Simulation summary

vdW-DF-C09 run on Pt5NiAl9 in P3m1, neutral Al vacancy (site 4 of 9), 45-atom cell, from the pure elements (remark: doubtful: it includes the strain energy of another functional's geometry) finished: energy of formation = 2.49 eV
HSE06 run on tetragonal YSc4 in I4/mmm, no. 139, neutral Y monovacancy (VY), 25-atom cell, Y-rich (remark: doubtful: it includes the strain energy of another functional's geometry) finished: energy of formation = 1.40 eV
MACE-MPA-0 (machine-learned potential) run on CdIn2GeN4 in I-42m, neutral Cd interstitial, 32-atom cell, from the pure elements finished: energy of formation = 4.01 eV
r²SCAN+D3(BJ)-ATM run on tetragonal KBa2BiO in P4/mmm, no. 123, neutral K monovacancy (VK), 40-atom cell, from the pure elements finished: energy of formation = 1.74 eV